{"compound": "ScZrAl2", "space_group": "No. 47", "method": "r2SCAN", "shear modulus μ [GPa]": 56.2, "Young's modulus [GPa]": 140, "negative ratio of transverse to axial strain": 0.25, "mass per unit volume [g/cm^3]": 4.09, "incompressibility K [GPa]": 92.9, "universal elastic anisotropy index": 1.3}